DFT results

HSE run on Cr3O8 in P-1 finished: theoretical layer band gap = 1.99 eV
r2SCAN+rVV10 run on NpSe2Br2 in C2/m finished: theoretical layer band gap = 0.97 eV, theoretical layer least direct gap = 0.98 eV, theoretical layer band gap with spin-orbit coupling = 0.94 eV
HSE run on Na2CeI6 in R-3 finished: theoretical layer band gap = 2.06 eV
HSE run on Ti3SBr7 in P3m1 finished: theoretical layer band gap = 2.10 eV
HSE run on MnPtCl6 in C2 finished: theoretical layer band gap = 2.96 eV
HSE run on VF4 in P21/c finished: theoretical layer band gap = 4.11 eV
HSE run on C12H14CaN8 in P21/c finished: theoretical layer band gap = 4.73 eV
HSE run on Pd3PtTe8 in C2/m finished: theoretical layer band gap = 0.46 eV
r2SCAN+rVV10 run on ordered Zr0.5Ti0.5S2 in C2/m finished: theoretical layer band gap = 0.72 eV, theoretical layer least direct gap = 0.76 eV
HSE run on MnTa2S6 in P-1 finished: theoretical layer band gap = 1.05 eV
HSE run on ScInS3 in Cmc21 finished: theoretical layer band gap = 3.08 eV
r2SCAN+rVV10 run on CaBi2F12 in P-1 finished: theoretical layer band gap = 3.87 eV, theoretical layer least direct gap = 3.90 eV, theoretical layer band gap with spin-orbit coupling = 3.91 eV
HSE run on C12H14CaN2O8 in C2/m finished: theoretical layer band gap = 4.20 eV
HSE run on As3SeI7 in Cm finished: theoretical layer band gap = 2.26 eV
HSE run on CaMnCl6 in C2 finished: theoretical layer band gap = 2.59 eV
HSE run on NiPdSe4 in P2/m finished: theoretical layer band gap = 0.67 eV
HSE run on MnV2Br6 in C2/m finished: theoretical layer band gap = 3.67 eV
HSE run on Pd2AuF11 in Ibam finished: theoretical layer band gap = 2.75 eV
r2SCAN+rVV10 run on LiAu2F8 in C2/m finished: theoretical layer band gap = 0.22 eV, theoretical layer band gap with spin-orbit coupling = 0.25 eV
HSE run on Ga2Te5 in Cmc21 finished: theoretical layer band gap = 1.53 eV
HSE run on PdSeS in P212121 finished: theoretical layer band gap = 2.30 eV
r2SCAN+rVV10 run on Bi2SnS4 in R-3m finished: theoretical layer band gap = 0.95 eV, theoretical layer least direct gap = 1.15 eV, theoretical layer band gap with spin-orbit coupling = 0.53 eV
HSE run on CH2HgN5 in P21/c finished: theoretical layer band gap = 4.34 eV
r2SCAN+rVV10 run on Mo(PO4)2 in P-3m1 finished: theoretical layer band gap = 1.24 eV
HSE run on InSnF3 in Cm finished: theoretical layer band gap = 3.87 eV
HSE run on AlCrS3 in Cmc21 finished: theoretical layer band gap = 2.31 eV
HSE run on CaZrCl6 in C2/m finished: theoretical layer band gap = 4.72 eV
r2SCAN+rVV10 run on TlAu3O6 in C2/m finished: theoretical layer band gap = 2.03 eV, theoretical layer least direct gap = 2.51 eV, theoretical layer band gap with spin-orbit coupling = 2.05 eV
r2SCAN+rVV10 run on Fe2TaTe3 in P21/m finished: theoretical layer band gap = 0.00 eV
HSE run on Mn2SnS6 in C2/m finished: theoretical layer band gap = 1.31 eV
HSE run on C10H14Cu2I2N4Se2 in P21/c finished: theoretical layer band gap = 3.28 eV
r2SCAN+rVV10 run on MoTeSe in P-3m1 finished: theoretical layer band gap = 1.38 eV